Calculated properties

- K$_{2}$CuHgI$_{5}$ in Cc, No. 9: r2SCAN+rVV10 energy of formation -0.89 eV/atom
- ordered Ba$_{0.5}$Ca$_{0.5}$O in P6$_{3}$/mmc, No. 194: HSEsol energy of formation -2.81 eV/atom